Calculated properties

We ran r2SCAN+D3(BJ) on NaGaP2Se3S3 [P1, #1] and found that its formation enthalpy is -0.59 eV per atom.